| Formula | System | Theory | Remark | Solute binding energy at the most stable site relative to a substitutional site in bulk Cu, negative if bound [eV] |
|---|---|---|---|---|
| Cl solute at the Σ3 (111)[1-10] STGB in fcc Cu | one solute per 0.66 nm² of boundary area | RPBE | the same calculation in r2SCAN missed its lab check | 0.01 |